hydroxylated m-HfO$_2$(-111) (2.3 terminal OH/nm², 2.3 bridging OH/nm²), reaction MoO2Cl2 → MoO2Cl* + Cl* at a full inhibitor layer of butanethiol (bound by BuSH + OH* → C4H9S* + H2O; 3.8 per nm²), less one molecule per cell,, cell footprint 1.31 nm², gas pressure set to 10 Pa; transition-state theory on HSE06-D3(BJ)//r2SCAN+rVV10 (remark: not checked against measurements; in the adsorbed product the ligand only bridges to the surface; the product can fall back, so it assumes a further step that takes 1 s; with estimated vibrations); log10 of the net rate per site in s⁻¹, ignoring competing reactions (250 °C) -2.3; log10 of the net rate per site in s⁻¹, ignoring competing reactions (400 °C) -1.8; log10 of the net rate per site in s⁻¹, ignoring competing reactions (550 °C) -2.0
bare Ru(0001), reaction RuO4 → RuO3* + O* at a full inhibitor layer of butyltrihydroxysilane (bound by Si(nBu)(OH)3 → SiC4H11O3* + ½ H2; 5.1 per nm²), 1.57 nm² cell, gas at 10 Pa; transition-state theory on optB88-vdW//r2SCAN+rVV10 (remark: not checked against measurements; from a constrained structure, not a true saddle; other bonds change too; with estimated vibrations); log10 of the reverse rate constant in s⁻¹ (250 °C) 1.1
TiN (100), bare, reaction Mo(CO)6 → Mo(CO)5* + CO* at a full inhibitor layer of thiophene (bound by thiophene → C4H3S* + ½ H2; 3.9 per nm²), less one molecule per cell,, cell footprint 1.78 nm², gas pressure set to 10 Pa; transition-state theory on r2SCAN+rVV10 (remark: not checked against measurements; other bonds change too; the inhibitors move aside, over an unknown barrier; the product can fall back, so it assumes a further step that takes 1 s; with estimated vibrations); log10 of the net rate per site in s⁻¹, ignoring competing reactions (150 °C) -4.2; log10 of the net rate per site in s⁻¹, ignoring competing reactions (250 °C) -6.4; log10 of the net rate per site in s⁻¹, ignoring competing reactions (350 °C) -7.9
bare W(110), reaction Hf(OtBu)4 → C16H35HfO4* + H* (by C-H scission; Hf(OtBu)4 = tetrakis(tert-butoxo)hafnium) at a full inhibitor layer of butanethiol (bound by BuSH → C4H9S* + ½ H2; 6.1 per nm²), less one molecule per cell,, 1.48 nm² cell, gas at 10 Pa; transition-state theory on r2SCAN+rVV10 (remark: not checked against measurements; assumes that the H is carried off; the reference layer relaxed to a lower form; with estimated vibrations); log10 of the net rate per site in s⁻¹, ignoring competing reactions (150 °C) -27.6; log10 of the net rate per site in s⁻¹, ignoring competing reactions (250 °C) -23.8; log10 of the net rate per site in s⁻¹, ignoring competing reactions (350 °C) -21.1
amorphous SiO2 with 4.1 OH per nm², MoCl5 adsorbed on a full inhibitor layer of octylphosphonic acid (bound by OctPO3H2 + OH* → PC8H18O3* + H2O; 4.1 per nm²), less one molecule per cell,, 1.45 nm² cell, gas at 10 Pa; transition-state theory on rev-vdW-DF2//r2SCAN+rVV10 (remark: not checked against measurements; one patch of a glass that a learned potential made; the reference layer relaxed to a lower form; the slab has a lower form; with estimated vibrations); log10 of the equilibrium fractional coverage by the intact molecule, ignoring reactions (400 °C) -7.9
bare W-terminated (0001) WC, reaction Hf(NEtMe)4 → Hf(NEtMe)3* + NEtMe* (Hf(NEtMe)4 = tetrakis(ethylmethylamido)hafnium), cell footprint 0.88 nm², gas pressure set to 10 Pa; transition-state theory on optB88-vdW//r2SCAN+rVV10 (remark: r2SCAN+rVV10 missed its lab check on sticking probabilities; a lower, reacted state exists; crowded by its periodic images; the product can fall back, so it assumes a further step that takes 1 s; with estimated vibrations); log10 of the net rate per site in s⁻¹, ignoring competing reactions (150 °C) -9.1; log10 of the net rate per site in s⁻¹, ignoring competing reactions (250 °C) -7.6; log10 of the net rate per site in s⁻¹, ignoring competing reactions (350 °C) -6.6; log10 of the net rate per site in s⁻¹, ignoring competing reactions (450 °C) -5.8
bare Cu(111), (benzene)(1,3-cyclohexadiene)ruthenium adsorbed on a full inhibitor layer of butanethiol (bound by BuSH → C4H9S* + ½ H2; 6.1 per nm²), less one molecule per cell,, 1.48 nm² cell; transition-state theory on r2SCAN+rVV10 (remark: not checked against measurements; with estimated vibrations); log10 of the rate constant of molecular desorption in s⁻¹ (150 °C) 11.9
Cu$_2$O(100) with 5.6 bridging OH/nm² standing in for copper's native oxide, carrying the product of the reaction O-H* + WCl$_5$ → O-WCl$_4$* + HCl, H2 adsorbed, A = 1.43 nm² per cell; r2SCAN+rVV10; shortest distance from the molecule's H to the surface's W 2.25 Å; net Bader charge of the adsorbed molecule 0.02 e
amorphous Al2O3 with 7.2 OH per nm², reaction C11H19O2* + H2 → Hthd + H* at a full inhibitor layer of 2,2,6,6-tetramethyl-3,5-heptanedione (enol) (bound by Hthd + OH* → C11H19O2* + H2O; 1.8 per nm²), 1.11 nm² cell; optB88-vdW//r2SCAN+rVV10 (remark: r2SCAN+rVV10 missed its lab check on layers' densities and losses; a higher saddle may lie on the way; crowded by its periodic images; one patch of a glass that a learned potential made; the slab has a lower form); activation barrier (from the adsorbed state) 2.01 eV; transition-state energy (relative to the separated reactants) 1.86 eV
bare Co(0001), reaction C2H5O* + H2O → EtOH + OH* at a full inhibitor layer of ethanol (bound by EtOH → C2H5O* + ½ H2; 5.4 per nm²), 1.47 nm² cell, gas at 10 Pa; transition-state theory on optB88-vdW//r2SCAN+rVV10 (remark: r2SCAN+rVV10 missed its lab check on layers' densities and losses; the top comes before the co-reactant splits); log10 of the reverse rate constant in s⁻¹ (250 °C) 11.5; log10 of the reaction probability per collision (250 °C) -6.5
bare Pt(111), reaction Ru(tmm)(CO)3 → C7H5O3Ru* + H* (by C-H scission; Ru(tmm)(CO)3 = tricarbonyl(trimethylenemethane)ruthenium) at a full inhibitor layer of butanal (bound by butanal → C4H7O* + ½ H2; 5.4 per nm²), 1.67 nm² cell; r2SCAN+rVV10 (remark: not checked against measurements; a higher saddle may lie on the way; an unconfirmed saddle; the inhibitors move aside, over an unknown barrier; the reference layer relaxed to a lower form); transition-state energy (relative to the separated reactants) 2.65 eV; activation barrier (from the adsorbed state) 3.05 eV; shift of the transition-state energy by the inhibitor (inhibited less uninhibited surface, each at its best site) 5.68 eV
amorphous Si3N4 with 4.3 NH2 and 4.3 NH per nm², carrying the product of N-H* + Ru(dmpd)2 → N-Ru(dmpd)* + Hdmpd, reaction Ru(dmpd)* + H2 → RuH* + Hdmpd, 1.16 nm² cell; r2SCAN+rVV10 (remark: not checked against measurements; a spin crossing wasn't calculated; its edge-sharing tetrahedra may be unusually reactive; one patch of a glass that a learned potential made; the precursor's own reaction is doubtful; the saddle covers only part of the step; the slab has a lower form); activation barrier (from the adsorbed state) 0.65 eV; transition-state energy (relative to the separated reactants) 0.47 eV
O-precovered Mo(110) (θ = 0.5 ML, threefold hollows, 2×1 structure), reaction HfCp(NMe2)3 → C11H22HfN3* + H* (by C-H scission, on the surface's metal atoms; HfCp(NMe2)3 = (cyclopentadienyl)tris(dimethylamido)hafnium), cell footprint 1.12 nm², gas pressure set to 10 Pa; transition-state theory on rev-vdW-DF2//r2SCAN+rVV10 (remark: this method missed its lab check on sticking probabilities; a lower path may exist; crowded by its periodic images; other bonds change too; with estimated vibrations); Arrhenius activation energy of the reaction from the adsorbed state (250 °C) 0.49 eV; log10 of the rate constant of the reaction from the adsorbed state in s⁻¹ (250 °C) 10.0